First-principles data

Formula, Symmetry, System, Functional, Result
Ca2Ge, Pnma, "(001) surface, ending in Ca over Ge", DFT-r2SCAN, outward relaxation of surface Ca atoms relative to the slab center -0.17 angstrom
AgCrSnS4, Imma, "(110) surface, top layer half a plane of Ag, then S", DFT-r2SCAN, outward relaxation of surface Ag atoms relative to the slab center -0.93 angstrom
AuGaTe2, Ibam, "(010) surface, top layer Te, then AuGa", r2SCAN+rVV10, outward relaxation of surface Te atoms relative to the slab center 0.00 angstrom
Hf2InN, P63/mmc, "(10-10) surface, ending in In (out of Hf2In) over 2 Hf (out of Hf2In) and 2 N", DFT-r2SCAN, outward relaxation of surface In atoms relative to the slab center -0.06 angstrom
C4H4BrCsN2O3, P2_1/c, "(100) surface, top layer Br, then CsO", r2SCAN+rVV10, outward relaxation of surface Br atoms relative to the slab center -0.04 angstrom
Ba2CoO4, Pnma, "(001) surface, top layer Ba, then 2 O", r2SCAN+U, outward relaxation of surface Ba atoms relative to the slab center -0.16 angstrom
K2Pb(OH)6, R-3, "(10-11) surface, ending in H over O", DFT-r2SCAN, outward relaxation of surface H atoms relative to the slab center 0.12 angstrom
Sn6SiO8, P6_3mc, "(10-10) surface, top layer Sn, then O", DFT-r2SCAN, outward relaxation of surface Sn atoms relative to the slab center -0.15 angstrom
ReOF4, C2/c, "(100) surface, top layer 2 F, then OF", r2SCAN+rVV10, outward relaxation of surface F atoms relative to the slab center 0.01 angstrom
CuGa2AsSe2, I-4m2, "(100) surface, top layer CuGa2AsSe2, then CuGa2AsSe2", DFT-r2SCAN, outward relaxation of surface Ga atoms relative to the slab center -0.50 angstrom; outward relaxation of surface Cu atoms relative to the slab center -0.55 angstrom; outward relaxation of surface As atoms relative to the slab center 0.27 angstrom
Mg(BF4)F, C2/c, "(110) surface, top layer half a plane of F, then B, half a plane of F and 2 F", DFT-r2SCAN, outward relaxation of surface F atoms relative to the slab center 0.01 angstrom
Fe(SeO3)F, P2_1/c, "(010) surface, top layer F (out of O2F), then half a plane of Fe, Se, O, O2F, 2 O (out of O2F) and O", r2SCAN+U, outward relaxation of surface F atoms relative to the slab center -0.22 angstrom
LiUN2, I4_1/amd, "(103) surface, top layer Li, then half a plane of N and N", DFT-r2SCAN, outward relaxation of surface Li atoms relative to the slab center -0.49 angstrom
Sr2ZnO3, Pnma, "(101) surface, top layer Zn, then O", DFT-r2SCAN, outward relaxation of surface Zn atoms relative to the slab center -0.19 angstrom
Y2Ru2In, Immm, "(001) surface, ending in Y over Ru2In", DFT-r2SCAN, outward relaxation of surface Y atoms relative to the slab center -0.18 angstrom
calcite-type GaBO3, -, "(10-11) surface, top layer half a plane of Ga, then O", DFT-r2SCAN, outward relaxation of surface Ga atoms relative to the slab center -0.23 angstrom
GdPt4In, F-43m, "(100) surface, ending in half a plane of Gd over 2 Pt", DFT-r2SCAN, outward relaxation of surface Gd atoms relative to the slab center -0.42 angstrom
CaNiGa4, Cmcm, "(010) surface, top layer half a plane of Ga, then Ga", DFT-r2SCAN, outward relaxation of surface Ga atoms relative to the slab center -0.32 angstrom
Np(P2S6)2, I4_1/a, "(110) surface, top layer S, then 2 S, S, P, P and S", DFT-r2SCAN, outward relaxation of surface S atoms relative to the slab center -1.55 angstrom
V5CrSi2, P-4m2, "(110) surface, top layer half a plane of Si, then 2 V", DFT-r2SCAN, outward relaxation of surface Si atoms relative to the slab center -0.13 angstrom
Ba4InIr3O12, C2/m, "(110) surface, top layer half a plane of In, then Ba, O, 2 O, BaO and 2 O", DFT-r2SCAN, outward relaxation of surface In atoms relative to the slab center 0.17 angstrom
MnPSe3, R-3, "(10-11) surface, top layer P, then Se", r2SCAN+rVV10, outward relaxation of surface P atoms relative to the slab center 0.12 angstrom
YZrAs, I4/mmm, "(001) surface, ending in Y over As", DFT-r2SCAN, outward relaxation of surface Y atoms relative to the slab center -0.11 angstrom
Mg5In2, Ibam, "(110) surface, top layer Mg, then In", DFT-r2SCAN, outward relaxation of surface Mg atoms relative to the slab center -0.13 angstrom
NbPd2, Immm, "(001) surface, top layer Pd, then Nb", DFT-r2SCAN, outward relaxation of surface Pd atoms relative to the slab center -0.05 angstrom
DyRh2Ge2, I4/mmm, "(103) surface, top layer Rh, then Ge", DFT-r2SCAN, outward relaxation of surface Rh atoms relative to the slab center -0.37 angstrom
BaCu(SeO3)2, C2/c, "(100) surface, top layer O, then Se", DFT-r2SCAN, outward relaxation of surface O atoms relative to the slab center -0.24 angstrom
damiaoite (PtIn2), -, "(110) surface, top layer half a plane of PtIn2, then PtIn2", DFT-r2SCAN, outward relaxation of surface Pt atoms relative to the slab center -0.20 angstrom; outward relaxation of surface In atoms relative to the slab center -0.07 angstrom
GeS, Pmma, "(103) surface, ending in S over Ge, S and Ge", r2SCAN+rVV10, outward relaxation of surface S atoms relative to the slab center -0.25 angstrom
NbFe6Ge6, P6/mmm, "(10-11) surface, ending in 2 Ge over 3 Fe", DFT-r2SCAN, outward relaxation of surface Ge atoms relative to the slab center 0.02 angstrom
Gd3Zn11, Immm, "(001) surface, top layer Gd, then 2 Zn", DFT-r2SCAN, outward relaxation of surface Gd atoms relative to the slab center -0.11 angstrom
SrMn2Sb2, P-3m1, "(10-12) surface, top layer Sb, then Mn", r2SCAN+rVV10, outward relaxation of surface Sb atoms relative to the slab center 0.06 angstrom